Computed values

r2SCAN meta-GGA predicts that a dilute solid solution of tantalum in V6Fe7 (R-3m) has a solution energy of Ta of -0.43 eV, an enthalpy of solution of Ta at saturation of -0.14 eV and a relaxation volume of the Ta solute of 2.9 Å3.
r2SCAN meta-GGA predicts that a dilute Ta solute in Ti3N (R-3c) has a solution energy of Ta of 0.30 eV, an enthalpy of solution of Ta at saturation of 0.30 eV and a relaxation volume of the Ta solute of 1.2 Å3.
r2SCAN meta-GGA predicts that a dilute solid solution of tantalum in HfTi5N5 (C2/m) has a solution energy of Ta of 0.44 eV, an enthalpy of solution of Ta at saturation of 0.44 eV and a relaxation volume of the Ta solute of 1.2 Å3.
r2SCAN meta-GGA predicts that a dilute solid solution of tantalum in TiIrSi (Pnma) has a solution energy of Ta of -1.14 eV, an enthalpy of solution of Ta at saturation of 0.04 eV and a relaxation volume of the Ta solute of 0.7 Å3.
r2SCAN meta-GGA predicts that a dilute solid solution of tantalum in Ti2CN (R-3m) has a solution energy of Ta of -1.16 eV, an enthalpy of solution of Ta at saturation of 0.43 eV and a relaxation volume of the Ta solute of 2.6 Å3.
r2SCAN meta-GGA predicts that a dilute solid solution of tantalum in Hf4C3N (R-3m) has a solution energy of Ta of -1.52 eV, an enthalpy of solution of Ta at saturation of -0.02 eV and a relaxation volume of the Ta solute of -3.3 Å3.
r2SCAN meta-GGA gives a dilute solid solution of tantalum in Zr5TiN6 (C2/m) a solution energy of Ta of -1.35 eV, an enthalpy of solution of Ta at saturation of 0.34 eV and a relaxation volume of the Ta solute of 1.3 Å3.
DFT (PBEsol) gives a dilute solid solution of tantalum in W8Cr (I4/mmm) a solution energy of Ta of -0.62 eV, an enthalpy of solution of Ta at saturation of -0.19 eV and a relaxation volume of the Ta solute of 5.7 Å3.
r2SCAN meta-GGA gives a dilute solid solution of tantalum in hexagonal C40 TiSi2 a solution energy of Ta of -1.62 eV, an enthalpy of solution of Ta at saturation of -0.18 eV and a relaxation volume of the Ta solute of 1.2 Å3.
r2SCAN meta-GGA gives a dilute solid solution of tantalum in V4SiC2 (Cmcm) a solution energy of Ta of -0.85 eV, an enthalpy of solution of Ta at saturation of -0.28 eV and a relaxation volume of the Ta solute of 4.3 Å3.
r2SCAN meta-GGA predicts that a dilute solid solution of tantalum in Zr8C3N4 (C2/m) has a solution energy of Ta of 0.56 eV, an enthalpy of solution of Ta at saturation of 0.69 eV and a relaxation volume of the Ta solute of -4.3 Å3.
r2SCAN meta-GGA gives a dilute Ta solute in W2C (Pbcn) a solution energy of Ta of -1.17 eV, an enthalpy of solution of Ta at saturation of -0.15 eV and a relaxation volume of the Ta solute of 1.7 Å3.
r2SCAN meta-GGA gives a dilute Ta solute in FeCo4Ga (C2/m) a solution energy of Ta of -0.13 eV, an enthalpy of solution of Ta at saturation of 0.83 eV and a relaxation volume of the Ta solute of 5.0 Å3.
r2SCAN meta-GGA gives a dilute solid solution of tantalum in Nb3B4 (Immm) a solution energy of Ta of -1.23 eV, an enthalpy of solution of Ta at saturation of -0.01 eV and a relaxation volume of the Ta solute of -0.3 Å3.
r2SCAN meta-GGA predicts that a dilute solid solution of tantalum in trigonal V6C5 has a solution energy of Ta of -1.05 eV, an enthalpy of solution of Ta at saturation of 0.27 eV and a relaxation volume of the Ta solute of 4.3 Å3.
r2SCAN meta-GGA predicts that a dilute solid solution of tantalum in ordered W0.875Mo0.125 (Im-3m) has a solution energy of Ta of -0.55 eV, an enthalpy of solution of Ta at saturation of 0.06 eV and a relaxation volume of the Ta solute of 1.6 Å3.